UHSeS in R3m
functional: r2SCAN+rVV10
U 6d orbital occupancy per atom: 2.8
U 5f orbital occupancy per atom: 2.7
barycentre of the filled part of the U 5f band referenced to the valence band edge Ev: -1.31 eV
H 1s orbital occupancy per atom: 0.9
barycentre of the filled part of the H 1s band referenced to the valence band edge Ev: -4.04 eV
Se 4p orbital occupancy per atom: 4.1

Ca2P in Fm-3m
functional: r2SCAN+rVV10
mean Bader effective charge QB of Ca: 1.29 e
mean Bader effective charge QB of P: -2.58 e

BaAu6Bi2 in Immm
functional: r2SCAN+rVV10
Ba-5d N(EF) per eV per Ba atom: 0.37
Au-5d N(EF) per eV per Au atom: 0.075
Bi-6s N(EF) per eV per Bi atom: 0.014
Bi-6p N(EF) per eV per Bi atom: 0.70

TlCr2Br6 in P-31m
functional: HSE06 hybrid DFT
theoretical bandgap: 0.20 eV

Na6PbI8 in Fm-3m
functional: r2SCAN+rVV10
volume: 34.9 Å³/atom

Sr2CuO2F2 in I4/mmm
functional: r2SCAN+U
mean Bader effective charge QB of Sr: 1.64 e
mean Bader effective charge QB of Cu: 1.12 e
mean Bader effective charge QB of O: -1.32 e
mean Bader effective charge QB of F: -0.88 e

Ti4Sn2CN in P-3m1
functional: r2SCAN meta-GGA
volume: 14.7 Å³/atom

Ag4PbP10 in R3m
functional: HSE06 hybrid DFT
theoretical smallest direct gap: 1.37 eV
theoretical band-gap energy (incl. SOC): 0.70 eV
theoretical Eg^dir (with SOC): 1.29 eV

Ta2RuTe4 in P-1
functional: r2SCAN+rVV10
g(EF): 0.42 per eV per atom

Ba5Ga2Sn5 in C2/m
functional: r2SCAN meta-GGA
Ba-5d N(EF) per eV per Ba atom: 0.31
Ga-4s N(EF) per eV per Ga atom: 0.008
Ga-4p N(EF) per eV per Ga atom: 0.24
Sn-5s N(EF) per eV per Sn atom: 0.027
Sn-5p N(EF) per eV per Sn atom: 0.41

Zr6RuIn in R-3
functional: r2SCAN meta-GGA
mean Bader basin volume V_Bader of Zr: 19.3 Å3
mean Bader basin volume V_Bader of Ru: 28.7 Å3
mean Bader basin volume V_Bader of In: 28.4 Å3

Pt5ZnBi in P4/mmm
functional: r2SCAN meta-GGA
theoretical band-gap energy (incl. SOC): 0.00 eV